Ca$_{2}$F$_{3}$Cl (space group R3m) by PBEsol -> lattice parameter a 3.837 Å, unit-cell parameter c 23.33 Å, mass density 2.891 g cm⁻³, mean nearest-neighbor separation 2.346 Å, mean Cl–neighbor distance (10 nearest neighbors) 3.064 Å